r2SCAN+U+rVV10 run on CrBrCl in Cm finished: total magnetic moment per atom = 0.00 μB per atom
r2SCAN+U run on Ca2Ni9O13 in C2/m finished: total magnetic moment per atom = 0.42 μB per atom
r2SCAN+rVV10 run on FrS3V in P-1 finished: total magnetic moment per atom = 0.00 μB per atom
r2SCAN+U run on Ca2MnO6Pt in C2/m finished: total magnetic moment per atom = 0.00 μB per atom